Simulation summary

According to ωB97M-V/SMD//B3LYP-D4 with no outer waters, the aqueous equilibrium [Sb(OH)4]⁻ + C3H4O4 ⇌ [Sb(C3H2O4)(OH)2(H2O)]⁻ + H2O (ligand, in any protonation state: malonate) (remark: not checked against measurements, and ωB97M-V/SMD's mean absolute error on binding constants is 8.1 log units) has a logarithmic equilibrium constant log K at 25 °C of 10.5 and a standard free energy of reaction (ΔG°_r, 25 °C) of -60.1 kJ/mol.

At the r²SCAN-D4/SMD//B3LYP-D4 with no outer waters level, [VOF3(H2O)2](aq) + HF(aq) = [VOF3(HF)(H2O)](aq) + H2O (remark: not checked against measurements, and ωB97M-V/SMD's mean absolute error on binding constants is 8.1 log units) shows a logarithmic equilibrium constant log K at 25 °C of -3.0.

According to r²SCAN-D4/SMD//B3LYP-D4 with 12 explicit outer waters, [NbO(OH)3(H2O)2](aq) + NO3⁻(aq) + H⁺(aq) ⇌ [NbO(NO3)(OH)2(H2O)2](aq) + H2O (ligand, in any protonation state: nitrate) (remark: not checked against measurements, and ωB97M-V/SMD's mean absolute error on binding constants is 1.8 log units) has a logarithmic equilibrium constant log K at 25 °C of 1.1.

According to PBE0-D3(BJ)/SMD//B3LYP-D4 with 12 explicit outer waters, the aqueous equilibrium [B(OH)4]⁻ + C4H6O6 ⇌ [B(C4H4O6)(OH)2]⁻ + 2 H2O (ligand, in any protonation state: L-tartrate) (remark: not checked against measurements, and ωB97M-V/SMD's mean absolute error on binding constants is 1.8 log units) has a logarithmic equilibrium constant log K at 25 °C of 8.0.